Computed values

## monoclinic ordered Cd₀.₂₅Hg₀.₅Zn₀.₂₅S (Cm, monoclinic)
DFT-LDA results
remark: doubtful: it includes the strain energy of another functional's geometry
formation energy: -0.5 eV per atom

## monoclinic Rb₂MgZnSTe₂ (Cm, monoclinic)
r2SCAN meta-GGA results
formation energy: -1.2 eV per atom

## TaRh2In (Fm-3m)
RPA@r2SCAN results
remark: doubtful: it includes the strain energy of another functional's geometry
formation energy: -0.5 eV per atom

## monoclinic TaNb₃Pt (Cm, monoclinic)
r2SCAN meta-GGA results
formation energy: -0.3 eV per atom